Simulation summary

crystal; symmetry; system; method; remark; result
gaseous NEtMe2⁺; -; doublet, cation of: ethyldimethylamine; ωB97X-D3(BJ); -; "Hirshfeld group spin population ρ_spin(CH2) 0.06; Hirshfeld Nα − Nβ for the N atom 0.65"
gas-phase reaction CuCp2 → CuCp + Cp; -; -; a collision-limit estimate on PBE0-D3(BJ); not checked against measurements; "log10 of an upper bound on the high-pressure rate constant in s⁻¹ at 200 °C -4.5; log10 of an upper bound on the high-pressure rate constant in s⁻¹ at 300 °C -0.5; log10 of an upper bound on the high-pressure rate constant in s⁻¹ at 400 °C 2.3"
the gas-phase protolysis Si(CH3)3(N(CH3)2) + CH3OH → Si(CH3)2(N(CH3)2)(OCH3) + CH4; -; -; PW6B95-D3(BJ)//ωB97X-D3(BJ); -; ΔH_rxn at 298 K -122.5 kJ mol⁻¹
MgCu2; Fd-3m; -; r²SCAN + spin-orbit coupling; not checked against measurements; "total Fermi surface area, summed over both spins 37.9 Å⁻²; vF (Fermi-surface average) 9.71 ×10⁵ m/s; N(EF) 0.375 states/(eV atom)"
silanol-terminated SiO2 (α-cristobalite, (101) face) with 4.9 single ≡Si–OH sites per nm²; -; "N atom (in C4H14N3Sn; bonded to 2 H and Sn; accepting an H bond from O) of the adsorbed product of the step O-Sn(NMe2)3* + NH3 → O-Sn(NH2)(NMe2)2* + HNMe2 (earlier: Sn(NMe2)4 binds at O-H and loses NMe2 as HNMe2), coverage 0.61 per nm²"; r²SCAN+rVV10; the product may have lower forms; "minimum N–H bond length 1.01 Å; longest N–H bond 1.02 Å; bond length d(N-Sn) 2.04 Å; H···A hydrogen-bond length (accepted from O) 1.72 Å; height relative to the topmost heavy atom of the surface before adsorption 1.6 Å"
pair of neutral K and Rh atoms in vacuum; -; lowest electronic state found, relative to the separate atoms; scalar-relativistic CCSD(T); not checked against measurements; "V(r = 0.35 Å) 4111.3 eV; V(r = 0.4 Å) 2856.8 eV; V(r = 0.45 Å) 2053.8 eV; V(r = 0.5 Å) 1516.2 eV; V(r = 0.6 Å) 876.7 eV; V(r = 0.7 Å) 523.4 eV"
the gas-phase dissociative ionization e⁻ + SiClI3 → SiClI2 + I⁺ + 2 e⁻; -; -; PBE0-D3(BJ)//ωB97X-D3(BJ); not checked against measurements; thermochemical reaction threshold ΔE(0 K) 13.22 eV
4H-SiC; P63mc, No. 186; (As_Si + O_i) complex, 4H polytype, charge 0, spin 1/2, on the quasi-cubic site of Si, about C1 symmetry, nucleus: Si with 1 O at 1.63 Å and 3 C at 1.85 to 1.87 Å, with the most spin; r²SCAN on HSE06 geometries; "this charge is never the stable one; probably depends on the cell's size; the isotropic part lacks core polarization"; "²⁹Si isotropic hyperfine coupling constant -113 MHz; ²⁹Si anisotropic hyperfine parameter b (with A∥ = a + 2b) -20.2 MHz"
gas-phase dissociative ionization e⁻ + Si(CH2tBu)Cl3 → SiCl3 + CH2tBu⁺ (rearranged) + 2 e⁻; -; -; ωB97M-V//ωB97X-D3(BJ); not checked against measurements; thermochemical reaction threshold ΔE(0 K) 10.31 eV
amorphous In-Ga oxide (In:Ga = 2:1); -; "O atom (bonded to 3 In; 2.70 Å from the defect) at an O vacancy holding one H (charge +1; as H on metal; the missing O was bonded to 2 In and 1 Ga; nearest metals In at 2.0 Å, In at 2.1 Å, Ga at 2.8 Å, In at 3.1 Å and Ga at 3.2 Å)"; HSE06 on r²SCAN geometries; "such values missed their lab check; a learned potential made the glass; includes a lasting rearrangement of the glass"; electric quadrupole coupling constant C_Q of the O-17 nucleus 5.41 MHz
pair of neutral Mg and Hg atoms in vacuum; -; lowest electronic state found, head-on collision, by centre-of-mass energy; scalar-relativistic Hartree-Fock; not checked against measurements; "minimum internuclear distance at a collision energy of 1 eV 2.500 Å; minimum internuclear distance at a collision energy of 3 eV 2.084 Å; minimum internuclear distance at a collision energy of 10 eV 1.674 Å; minimum internuclear distance at a collision energy of 30 eV 1.354 Å; minimum internuclear distance at a collision energy of 100 eV 1.055 Å; minimum internuclear distance at a collision energy of 300 eV 0.800 Å"
the gas-phase ion-pair formation e⁻ + In(vinyl)3 → In(vinyl)2⁺ + C2H3⁻ + e⁻; -; -; B2GP-PLYP-D3(BJ)//ωB97X-D3(BJ); not checked against measurements; thermochemical reaction threshold ΔE(0 K) 8.39 eV
amorphous oxide with a metal composition of In:Ga:Zn = 2:1:1; -; "O atom (bonded to 1 In and 2 Ga; 1.97 Å from the defect) at interstitial H (charge -1; as a hydroxyl; nearest metals Zn at 2.5 Å, Zn at 2.6 Å, Ga at 2.7 Å, In at 2.8 Å and Ga at 3.0 Å)"; DFT (r2SCAN); "such values missed their lab check; a learned potential made the glass; the structure isn't a minimum in HSE06; metals trap two of the electrons, and in HSE06 such forms are almost never as stable as charge +1; includes a lasting rearrangement of the glass"; "electric quadrupole coupling constant C_Q of the O-17 nucleus 4.44 MHz; electric-field-gradient (EFG) asymmetry η 0.67"
the gas-phase reaction GaH2(iPr) → GaH3 + propene; -; -; ωB97M(2)//PBE0-D3(BJ); not checked against measurements; enthalpy of reaction at 298 K 94.5 kJ mol⁻¹
InGaZnO4; P2/m, No. 10; (Hf_In + O_i) complex, Ga and Zn ordered in rows, charge +2, spin 1/2, on the In site with 6 O at a mean 2.19 Å, about Cs symmetry, nucleus: In with 6 O at 2.16 to 2.24 Å, 4.76 Å from the atom with the most spin; DD-PBE0 on HSE06 geometries; -; "e²Qq/h of ¹¹⁵In 186 MHz; Voronoi atomic spin population ρ 0.000 electrons"
substitutional La_Hf in the a-HfO2-based stack between W(110) electrodes, O excess 6.2 nm⁻²; -; 9.1 Å from the electrode's outer plane at interface 2, in the amorphous HfO2, at a site bonded to 7 O, 8.8×10¹³ per cm²; DFT (r2SCAN); "one site in one model; includes a wider rearrangement of the stack; not checked against measurements"; defect formation energy (DFE) at the electrode's EF, w.r.t. La(dhcp) and Hf(hcp) -1.23 eV
hexagonal La2O3; P-3m1, No. 164; N_i defect, in the lowest form on its migration path; DFT-PBEsol; not checked against measurements; "relaxation volume in charge state +3 with the Fermi level at the valence band maximum 17.0 Å^3; relaxation volume of the defect with charge +3, electron chemical potential at the CBM 18.0 Å^3"
product complex of the gas-phase reaction Hf(CH3O)(MeCp)2(CH3) + HOSiH2OSiH2OH → Hf(OSiH2OSiH2OH)(MeCp)2(CH3) + CH3OH; -; "singlet; second reactant: a molecular model of a pair of neighbouring silanols; surface modeled: silica"; PW6B95-D3(BJ)//ωB97X-D3(BJ); not checked against measurements; enthalpy minus the summed enthalpies of the isolated reactants, all at 298 K -81.5 kJ mol⁻¹
COOH* → COH* + O* on Ru(10-11); -; -; rev-vdW-DF2; not checked against measurements; ΔE_rxn (species adsorbed separately) -1.01 eV
interstitial O in a stack of monoclinic HfO2(010) between Mo(110) electrodes; -; 9.8 Å from the electrode's outer plane at interface 1, in the monoclinic HfO2, 9.4×10¹³ per cm²; LAK; "one site in one model; the defect moves or rebonds away from this site"; "formal charge state of the defect at the electrode's EF -2 e; Bader electron transfer from the defect to the electrode -0.55; QTAIM atomic charge of O -1.35 e"
coherent periodic TiO2/HfO2 multilayer in the anatase structure with (001)-oriented layers; -; 2 and 2 cation planes in turn, stress-free, space group P21/m, the ideal anatase cell's axes a ≤ b, single domain at 0 K and fixed strain; DFT (LDA); the same calculation in r2SCAN+rVV10 missed its lab check; "k value normal to the layers between fields of ±1 MV/cm 16.5; induced dipole moment per unit volume perpendicular to the layers at 1 MV/cm 1.37 μC/cm2; stored energy density U at 1 MV/cm along the stacking direction 0.69 J/cm³"
cubic SrNbO3; -; r2SCAN structure; PBEsol + Boltzmann transport with a constant mean free path; the same calculation in r2SCAN missed its lab check; low-field Hall coefficient R0 at T = 295 K -3.09 ×10⁻¹⁰ m³/C
amorphous oxide with a metal composition of In:Ga:Zn = 1:2:1; -; "O atom (bonded to 1 In, 1 Ga and 1 Zn; 3.54 Å from the defect) at interstitial H (charge +1; as a hydroxyl; nearest metals Zn at 2.5 Å, Zn at 2.5 Å, Zn at 2.5 Å, Ga at 3.2 Å and Ga at 3.2 Å)"; HSE06 on r²SCAN geometries; "such values missed their lab check; a learned potential made the glass"; electric quadrupole coupling constant C_Q of the O-17 nucleus 5.32 MHz
the reaction SiH2Cl2* → SiH2Cl* + Cl* on Si-terminated CoSi2(111) precovered with 6.3 CH2CHCH2 per nm²; -; 1.12 nm² cell; RPBE//rev-vdW-DF2; "the surface itself rearranges; the layer rearranges into a higher form than its reference, and a lower one may exist; the search may have missed a lower arrangement of the layer; only an estimate, as no saddle converged; the reactant is unbound in this method, so this means little"; barrier height from the adsorbed reactant to the transition state 8.60 eV